First-principles data

Within HSE06 hybrid DFT, the Ge-Si pair (Ge_Si–Si_N) in beta-Si3N4 (charge +2, spin 1/2, on the N site with 3 Si at a mean 1.74 Å, about Cs symmetry, nucleus: Si with 4 N at 1.73 to 1.74 Å, 4.81 Å from the atom with the most spin, mean of 2 alike) is found to have an integrated spin magnetization in the atom's Voronoi volume of 0.008 electrons, a s-orbital spin population in the atom's PAW sphere of 0.002 electrons, a p-orbital spin population in the atom's PAW sphere of 0.003 electrons and an integrated d spin density inside the atomic PAW sphere of 0.001 electrons.
Within r2SCAN meta-GGA, the recoil ejection of GeH2 from the surface of H-terminated Si0.5Ge0.5(100)-(2×1) (one H per dimer atom) after addition of 2.4 HCl per nm² (entire GeH2 fragment knocked perpendicularly away from the surface, initially held by 2 Ge–Si bonds with its Ge atom 3.18 Å lower than the highest atom, lateral cell area 1.22 nm², 0 K) (remark: Bader's method divides the host's own bonds unreliably) is found to have a Bader effective charge of the struck germanium atom before momentum transfer of 0.35 e and a mean partial charge from Bader analysis on the silicon attached to it before momentum transfer of 0.18 e.
Co at the Σ3 symmetric tilt boundary with (111) boundary plane and [1-10] tilt axis in fcc Ir (1 solute atom per 0.77 nm²) was studied in r2SCAN meta-GGA (remark: not checked against measurements), where its ΔE_seg,FS from substitutional bulk Ir, solute in as-cleaved position, negative if bound equals 0.00 eV.
Within r2SCAN+rVV10, a shorted capacitor of polar (Pca21) Hf0.5Zr0.5O2 (001) on Ti-ended TiN(111) and under Nb-ended NbN(111) (8 cation planes thick, ordered alloy, rock-salt TiN and rock-salt NbN strained to fit the film, abrupt single-domain model, polarization counted from cubic fluorite, polarized toward the top interface, at the interface that the polarization points away from) (remark: not checked against measurements; an electrode reconstructed) is found to have an interfacial Hf–Ti contact density (Hf in the film, Ti in the electrode) of 12.6 per nm², a shortest Hf(film)–Ti(electrode) distance of 2.92 angstrom and an avg. contact length, film Hf to electrode Ti of 3.39 angstrom.
An O atom (neighbours Ga at 1.92 Å (which has 4 O), Ga at 2.15 Å (5 O), In at 2.17 Å (5 O), In at 2.26 Å (6 O)) in amorphous In-Ga-Zn-O (In:Ga:Zn = 2:3:1) (pristine structure from quench run 7, 1 eV line broadening, absolute energy scale set by the measured peak of ZnO) was studied in LAK with a full core hole on r2SCAN geometries (remark: not checked against measurements; a learned potential made the glass), where its O K-edge σ_abs at peak 1 of 4 equals 0.99 Mb, its absolute height of the 2nd of 4 peaks in the oxygen K-edge absorption spectrum equals 0.72 Mb, its absolute height of the 3rd of 4 oxygen K-edge absorption peaks equals 0.49 Mb and its photoabsorption cross-section σ at O K-edge peak 4 of 4 equals 0.42 Mb.
An O atom (bonded to 4 Zn at 1.91 to 2.00 Å) in amorphous In-Ga-Zn-O (In:Ga:Zn = 5:1:6) (defect-free, melt-quenched sample 7) was studied in r2SCAN meta-GGA (remark: such values missed their lab check; a learned potential made the glass), where its C_Q (e²qQ/h) of ¹⁷O equals -2.07 MHz and its EFG asymmetry parameter η equals 0.18.
Within rev-vdW-DF2, the band of the rock of CH3 bonded to Si (the highest in wavenumber of 3 such; 3 modes per cell) at the reacting site after the step S-H* + SiMe3(NMe2) → S-SiMe3* + HNMe2 on Ge(100)-(2×1), with one SH and one H on each dimer, and every SH on the same side of the row (1.3 nm² cell) (remark: the product may have lower forms) is found to have an intensity-weighted ⟨ν̃_harm⟩ of 834 cm-1.
Within r2SCAN+rVV10, a supported Nb_6 cluster on 1L HfS2 (1T polytype) (remark: this method missed its lab check; reactions weren't searched for, so a lower one may exist) is found to have a ΔE (surface-bond-breaking vs lowest-energy intact configuration) of -1.74 eV.
Within ωB97M-V/SMD//B3LYP-D4 with 12 explicit outer waters, the loss of H⁺ from the neutral complex [Hf(C3H2O4)2(H2O)3] to give [Hf(C3H2O4)2(OH)(H2O)2]⁻ in water (ligand, in any protonation state: malonate) (remark: this method missed its lab check; the method's mean absolute error on like measurements is 1.6 log units) is found to have a pKa value at 25 °C of 4.2 and a ΔrG° at 25 °C of 23.8 kJ/mol.
Within optB88-vdW//rev-vdW-DF2, the surface reaction RhH(CO)4(ads) → RhH(CO)3(ads) + CO(ads) on Rh(111) at an initial CO coverage of 7.9 nm⁻² (1.01 nm² surface supercell) (remark: the same calculation in rev-vdW-DF2 missed its lab check on clean surfaces' barriers; the saddle has no imaginary mode on a rigid slab; the top lies below the separated reactants or products) is found to have a TS energy vs. gas-phase reactant of -2.67 eV and a coverage-induced shift of the transition-state energy from its clean-surface value, both relative to the gas phase of 0.69 eV.
Within TASK on r2SCAN geometries, cubic BN (F-43m) with S at 1.56% of the N positions and a dopant density of 1.3 × 10²¹ /cm³ (regularly spaced neutral dopants, constrained to the pristine r2SCAN cell, no SO coupling) (remark: not checked against measurements) is found to have a free-electron density normalized to the dopant density (n/N_dop) of 1.
Within r2SCAN-D4//ωB97X-D3(BJ), the bimolecular gas-phase exchange Ti(CH3)I3 + Al(CH3)3 → Ti(CH3)2I2 + Al(CH3)2I (remark: not checked against measurements; the saddle lies below the separated products; a lower saddle may exist) is found to have a ΔH‡(298 K) relative to separated reactants on the singlet surface of -5.8 kJ/mol.
the decomposition of SiH2I2* to SiHI2* + H* over silicon-terminated tetragonal MoSi2(112) with preadsorbed chlorine (8.1 atoms/nm²) (1.24 nm² surface supercell) was studied in harmonic transition-state theory on rev-vdW-DF2 (remark: this method missed its lab check on clean surfaces' barriers; the layer has a lower arrangement that the search missed; the surface itself rearranges; the layer rearranges into a higher form than its reference, and a lower one may exist; may include a further rebuilding of the surface), where its log10 of the probability of reaction per impinging gas molecule at 300 °C, provided the layer does not block it equals -19.6.
a supported Sn_5 cluster on SiC(0001) (4H polytype, one terminal H on every top Si site) (without surface reaction) was studied in r2SCAN+rVV10 (remark: this method missed its lab check; the flat form may be barely stable, or a saddle), where its heaped or upright minus flat-lying energy difference equals -0.91 eV.
Co impurity at the coincidence interface of (111)-oriented Cu and (110)-oriented Mo (area per solute 1.11 nm², surface cell ratio 10:8, relative rotation 5.3°, residual Mo strain 0.3% / -1.7%) was studied in r2SCAN meta-GGA (remark: not checked against measurements; an idealized interface, with no sites tried inside the Mo; the conductor would break within itself first), where its surface segregation energy of the solute at the Mo fracture surface relative to a substitutional site in bulk Cu (negative = favorable) equals 0.16 eV.
Within r2SCAN+rVV10, a free-standing (10-10) film of 4 cation layers cut from hexagonal (P-3m1) La2O3 (indexed on a 3.9 × 3.9 × 6.1 Å cell, 2×1 cell, with 5 H2O taken up on each face per 48 Å² cell) (remark: not checked against measurements) is found to have a mean metal–ligand bond length of surface OH species attached to 5 metal centres of 2.73 angstrom, an average q_Bader of surface OH bound to 5 cations of -0.77 e, a mean cation–H2O bond distance for 1-fold coordinated H2O at the surface of 2.73 angstrom and an average net charge from Bader analysis of surface H2O coordinated to 1 metal center of -0.03 e.